Simulation summary

According to optB88-vdW//rev-vdW-DF2, the reaction Ir(CH2CHCHCH2)(Cp)* → Ir(CH2CHCCH2)(Cp)* + H* on Ir(111) (remark: the same calculation in rev-vdW-DF2 missed its lab check) has an activation barrier from the adsorbed reactant of 0.33 eV and an energy of the transition state relative to the gas-phase reactant of -0.74 eV.
At the optB88-vdW//rev-vdW-DF2 level, the reaction PF2O* → PF2* + O* on Pt(111) (remark: the same calculation in rev-vdW-DF2 missed its lab check) shows an activation barrier from the adsorbed reactant of 2.11 eV.
According to r²SCAN+rVV10//rev-vdW-DF2, *SiHF2 → *SiHF + *F on NiSi2(111) (Si-terminated) (remark: the same calculation in rev-vdW-DF2 missed its lab check) has an activation barrier from the adsorbed reactant of 0.98 eV.
At the r²SCAN+rVV10//rev-vdW-DF2 level, the surface reaction Ta(HF)NF2* → TaNF2* + HF* on the N termination of ε-phase TaN(10-11) (remark: the same calculation in rev-vdW-DF2 missed its lab check; freeing the products takes more than this barrier; a reactant or product has no intact minimum; further bonds break past the saddle) shows an activation barrier from the adsorbed reactant of 0.13 eV.
At the rev-vdW-DF2 level, SiI2OC(CH3)(CHC(CH3)(O))* → SiIOC(CH3)(CHC(CH3)(O))* + I* on Si-terminated CoSi2(111) (remark: this method missed its lab check) shows an activation barrier from the adsorbed reactant of 0.04 eV.
According to rev-vdW-DF2, the reaction chd* → cyclo[CH2CHCHCHCHCH]* + H* on Ru(10-11) (chd: 1,3-cyclohexadiene) (remark: this method missed its lab check; the top lies below the separated reactants or products) has an activation barrier from the adsorbed reactant of -0.03 eV and an energy of the transition state relative to the gas-phase reactant of -2.76 eV.
According to RPBE//rev-vdW-DF2, the reaction AlH(CH3)2* → AlH(CH3)* + CH3* on Al/Ir-terminated IrAl(110) (remark: a bond is so stretched that an adsorbate may be little more than its pieces; it probably has a faster way to split) has an activation barrier from the adsorbed reactant of 0.50 eV.
According to optB88-vdW//rev-vdW-DF2, Ti(N(CH3)2)* → Ti* + N(CH3)2* on the Al-terminated Al3Ti(110) surface (remark: the same calculation in rev-vdW-DF2 missed its lab check; the program warned about an electronic state) has an activation barrier from the adsorbed reactant of 0.87 eV.